Crystal, Space group, System, Theory, Remark, Surface energy [J/m^2]
MgAg2GeS4, I-4, "(100) surface, 14.1 Å film", LDA, doubtful: it includes the strain energy of another functional's geometry, 0.69
In2Ga2P3As(010) slab, "Cm, no. 8", 8.1 Å thick layer, PET-OMat-S (machine-learned potential), -, 0.50
Y4PdNi(001) slab, "C2/c, no. 15", 10.2 Å thick layer, GGA-PBEsol, -, 1.09
CsMgBi(100) slab, "P4/nmm, no. 129", 12.5 Å thick layer, GGA-PBEsol, -, 0.37
In2Al2P3As(11-20) slab, "P3m1, no. 156", 6.1 Å thick layer, r²SCAN, -, 0.77
Y2SbTe(110) slab, "P4/mmm, no. 123", 12.2 Å thick layer, LDA, doubtful: it includes the strain energy of another functional's geometry, 0.65
Ag2In2Sn(100) slab, "P4/mbm, no. 127", 16.4 Å thick layer, r²SCAN, doubtful: it includes the strain energy of another functional's geometry, 0.44
YWN3, C2/m, "(010) surface, 7.1 Å film", r²SCAN, -, 1.44
HfTiMo2N4(010) slab, "C2/m, no. 12", 7.2 Å thick layer, HISS, doubtful: it includes the strain energy of another functional's geometry, 2.50
Zr3CoGe2, Pnma, "(001) surface, 5.2 Å film", GGA-PBEsol, -, 1.82
TaRh2(001) slab, "Pnma, no. 62", 4.1 Å thick layer, r²SCAN+SOC, doubtful: it includes the strain energy of another functional's geometry, 2.44
RbNa2Bi(110) slab, "Fm-3m, no. 225", 8.5 Å thick layer, r²SCAN, -, 0.37